Calculated properties

PET-MAD-S 1.6 (machine-learned potential) gives the (100) surface of HfPtPdCu (space group I-4m2) (5.9 Å film) a surface energy of 2.2 J/m².
DFT (LDA) predicts that the Na2CdSiSe4 (001) surface (space group I-42m) (9.9-Å-thick slab) (remark: doubtful: it includes the strain energy of another functional's geometry) has a surface energy of 0.8 J/m².
DFT (PBEsol) predicts that the La2WN4 (010) surface (space group Fddd) (10.6-Å-thick slab) has a surface energy of 1.3 J/m².
PET-MAD-S 1.6 (machine-learned potential) gives the (11-20) surface of CsGeSbBr6 (space group P312) (7.2 Å film) a surface energy of 0.1 J/m².
hybrid DFT (HSE06) gives the (110) surface of W3RuIr2 (space group P4/mmm) (7.8 Å film) (remark: doubtful: it includes the strain energy of another functional's geometry) a surface energy of 3.8 J/m².
DFT (PBEsol) gives the (100) surface of B2NP (space group Pmn21) (7.2 Å film) a surface energy of 0.4 J/m².
DFT (LDA) predicts that the Au2Bi3 (0001) surface (space group P6_3/mmc) (6.7-Å-thick slab) (remark: doubtful: it includes the strain energy of another functional's geometry) has a surface energy of 0.7 J/m².
EAM (force field) predicts that the TaW2Mo2 (0001) surface (space group R-3m) (4.6-Å-thick slab) has a surface energy of 2.7 J/m².